DFT results

PBE gives a neutral vacant silicon site (Va_Si) (next to 5 Si, 2 Ta and 3 W) in TaW3Si8 (Pmmm) (24 atoms per supercell, pure elements as reference) a defect formation energy of 2.7 eV.
PBEsol gives nitrogen-site oxygen (O_N) (next to 5 Hf and 1 Zr) in ordered Hf0.5Zr0.5N (P4/nmm) (1 out of 16) a substitution energy of -1.0 eV.
LDA gives the (11-20) surface of CoAg (P-6m2) (7.9 Å film) a density of states within about 0.2 eV of the Fermi level of 1.057 states/eV per atom, a spin polarisation near the Fermi level of -65.28 % and a largest spin moment on one atom of 1.641 μB.
PBE predicts that ZrCuInBi(100) (P4/nmm) (t_film = 4.2 Å) has a calculated band gap of 0.0 eV.
PBEsol predicts that ZrNbCN(11-20) (R3m) (t_film = 4.8 Å) has a work function of 3.6 eV.
MS2 gives a thin (111)-oriented layer of Pd (approximately 11 Å thick, with Au on the outermost Pd sites) a calculated band gap of 0.0 eV.
GFN1-xTB (tight binding) predicts that HfGeSi4N8 (Pm) (remark: doubtful: the cell and its end members may not have kept one structure) has an energy of mixing from GeSi2N4 and HfSi2N4 in the P21/m structure of -90.05 meV/atom.
MACE-MPA-0 (machine-learned potential) gives Ba2PbAs2 (Cmc2_1) a volume of 35 Å³ per atom.